DFT results

At the LDA level, Li$_2$RbKI$_4$ (Amm2) (remark: doubtful: the cell and its end members may not have kept one structure) shows an alloy formation enthalpy from the Cmcm parent compounds RbLiI$_2$ and KLiI$_2$ of 1.263 meV/atom.